Measurements on KTa0.5Nb0.5O3 (alloy) find a refractive index of 2.275 (film, at 488 nm). K2TaNbO6 (space group Fm-3m, no. 225) (at 5 GPa) was studied in DFT (LDA), where its lowest optical phonon frequency at Γ (imaginary shown as negative) equals 72.45 cm⁻¹, its orientationally averaged electronic relative permittivity ε_r,∞ equals 5.895, its mean long-wavelength refractive index equals 2.428 and its signed birefringence (n_ε − n_ω) equals 0.000.
Within PET-MAD-S 1.6 (machine-learned potential), CaCdBiF (space group P4/nmm, no. 129) is found to have a lowest optical phonon frequency at Γ (imaginary shown as negative) of 55.34 cm⁻¹.
Within DFT-PBE, KNbH3 (space group Pm-3m, no. 221) is found to have a lowest optical phonon frequency at Γ (imaginary shown as negative) of 176.3 cm⁻¹.
Measurements on unstrained PbI2 (P-3m1) find an electronic permittivity of 6.1 (in the basal plane, infrared reflectivity) and a refractive index of 2.7. 2H-lead iodide (-2.4% biaxial strain in the (0001) plane) was studied in PBE+D3(BJ), where its lowest optical phonon frequency at Γ (imaginary shown as negative) equals 65.06 cm⁻¹, its orientationally averaged electronic relative permittivity ε_r,∞ equals 6.375 and its mean long-wavelength refractive index equals 2.525.